Computed values

reaction RuO(PhEt)* → Ru(PhEt)* + O* on Ru(10-11), PhEt: ethylbenzene | harmonic transition-state theory on rev-vdW-DF2 (remark: this method missed its lab check on barriers; an adsorbate's ring lies on the surface, and has nearly left its metal) | log₁₀ of the forward rate constant kf (s⁻¹) at 200 °C: 8.8 | log₁₀ of the forward rate constant kf (s⁻¹) at 300 °C: 9.7 | log₁₀ of the forward rate constant kf (s⁻¹) at 400 °C: 10.3
the reaction CH3CH2OH* → CH3CHOH* + H* on Ir(111) precovered with 3.1 acac per nm², 1.61 nm² cell, acac: acetylacetonate | harmonic transition-state theory on optB88-vdW//rev-vdW-DF2 (remark: the same calculation in rev-vdW-DF2 missed its lab check on clean surfaces' barriers; the layer has a lower arrangement that the search missed; the search may have missed a lower arrangement of the layer) | log₁₀ of the forward rate constant kf (s⁻¹) at 200 °C: 3.9 | log₁₀ of the forward rate constant kf (s⁻¹) at 300 °C: 5.5 | log₁₀ of the forward rate constant kf (s⁻¹) at 400 °C: 6.7 | log10 of the probability of reaction per impinging gas molecule at 300 °C, provided the layer does not block it: -8.9
Cl transfer to the surface (SiCl₄* → SiCl₃* + Cl*) on the Si-terminated (112) slab of tetragonal MoSi₂ with a preadsorbed Br layer of 6.5 atoms nm⁻², 1.24 nm² cell | harmonic transition-state theory on optB88-vdW//rev-vdW-DF2 (remark: the same calculation in rev-vdW-DF2 missed its lab check on clean surfaces' barriers; the surface itself rearranges; the layer has a lower arrangement that the search missed; the layer rearranges into a higher form than its reference, and a lower one may exist; may be too fast, as any rise to the separated fragments isn't counted) | log₁₀ of the forward rate constant kf (s⁻¹) at 200 °C: -7.5 | log₁₀ of the forward rate constant kf (s⁻¹) at 300 °C: -4.2 | log₁₀ of the forward rate constant kf (s⁻¹) at 400 °C: -1.8
reaction MoO(PhMe)* → MoO* + PhMe* on Mo(110) | harmonic transition-state theory on RPBE//rev-vdW-DF2 (remark: an adsorbate's ring lies on the surface, and has nearly left its metal; the saddle has no imaginary mode on a rigid slab) | log₁₀ of the forward rate constant kf (s⁻¹) at 200 °C: 4.0 | log₁₀ of the forward rate constant kf (s⁻¹) at 300 °C: 5.6 | log₁₀ of the forward rate constant kf (s⁻¹) at 400 °C: 6.7